Within r²SCAN ΔSCF, a substitutional Se impurity complexed with a substitutional S impurity in diamond cubic elemental silicon [#227] (charge 0, atom: Se with 3 Si at 2.41 to 2.42 Å, part of the defect) (remark: such values missed their lab check, which had only other elements; one k-point can split like atoms by about 0.3 eV; less sure, as charge may have moved towards the hole) is found to have a Se 3d core-level binding energy shift relative to substitutional Se on the Si site in charge state 0 of -0.50 eV and a final-state contribution to the Se 3d core-level shift relative to Se on the Si site in charge state 0 of 0.11 eV.

Within harmonic transition-state theory on RPBE//rev-vdW-DF2, the reaction RuO4* → RuO3* + O* on Al-terminated RuAl(100) precovered with 6.5 CH3 per nm² (simulation cell of 1.07 nm² in the surface plane) (remark: the barrier may be too high, as the path starts above the reactants' lowest state; the saddle has no imaginary mode on a rigid slab; the layer rearranges into a higher form than its reference, and a lower one may exist; may be too fast, as any rise to the separated fragments isn't counted) is found to have a log10(reaction probability per collision from the gas) at 300 °C, site blocking by the layer ignored of 0.0.

the elementary step SiCl₂CH₃* + * → SiClCH₃* + Cl* on Cu(111) was studied in harmonic transition-state theory on optB88-vdW//rev-vdW-DF2 (remark: the same calculation in rev-vdW-DF2 missed its lab check on barriers), where its log10 of the forward rate constant in s⁻¹ at 200 °C equals 9.8, its log10 of the forward rate constant in s⁻¹ at 300 °C equals 10.3, its log10 of the forward rate constant in s⁻¹ at 400 °C equals 10.7 and its log10(k_rev/s⁻¹) at 300 °C, per site at unit coverages equals 10.8.

B on Be's site next to interstitial H in wurtzite BeO [P63mc] (charge -2, C1 symmetry, local vibrational mode: the 3rd highest of 3, a bend or wag of H across its bond to B) was studied in HSE06 at r²SCAN's lattice, where its harmonic wavenumber ν̃ equals 1161 cm^-1.

Within harmonic transition-state theory on optB88-vdW//rev-vdW-DF2, scission of surface-bound CH₃NC(CH₃)NCH₂ into surface-bound CH₃CNCH₂ and CH₃N on the Ni/Si termination of NiSi(111) (remark: the same calculation in rev-vdW-DF2 missed its lab check on barriers; the surface itself rearranges) is found to have a log10 of the forward rate constant in s⁻¹ at 200 °C of 1.0, a log10 of the forward rate constant in s⁻¹ at 300 °C of 3.0, a log10 of the forward rate constant in s⁻¹ at 400 °C of 4.5, a log10(k_rev/s⁻¹) at 300 °C, per site at unit coverages of 0.1 and a common logarithm of the reaction probability per molecule striking the surface from the gas at 300 °C of 0.0.

Within transition-state theory on ωB97M-V//r²SCAN+rVV10, the reaction Ru(chd)(CO)3 → Ru(chd)(CO)2* + CO (neutral ligand's displacement; chd = 1,3-cyclohexadiene) on α-cristobalite SiO2(101) with 4.9 single silanols per nm² (1.63 nm² cell) (remark: not checked against measurements) is found to have a log10 of the surface reaction rate constant in s⁻¹, starting from the adsorbed state, at 100 °C of -5.1, a log10 of the surface reaction rate constant in s⁻¹, starting from the adsorbed state, at 200 °C of -1.0, a log10 of the surface reaction rate constant in s⁻¹, starting from the adsorbed state, at 300 °C of 1.6 and a log10 of the surface reaction rate constant in s⁻¹, starting from the adsorbed state, at 400 °C of 3.4.

the elementary step CH₃C(CH)O* + * → CH₃C(C)O* + H* on Ru(101̄5) was studied in rev-vdW-DF2 (remark: this method missed its lab check), where its activation barrier relative to the adsorbed reactant equals 0.02 eV.

Within RPBE ΔSCF on r²SCAN+rVV10 geometries, a C atom (in C2H5O; bonded to 2 H, O and C) of reacted Si(OEt)4 (split into C6H15O3Si (on Mo and O) and C2H5O (on Mo)) on Mo(110)-(2×1)-O (θ = 1/2, 3-fold hollow sites) (adsorption density 0.89 nm⁻²) (remark: not checked against measurements; other products may be lower) is found to have a core-level C 1s binding-energy shift (relative to C bonded to 2 H, O and C in gaseous Si(OEt)4, after adding the adsorbate-free surface's work function) of -0.87 eV.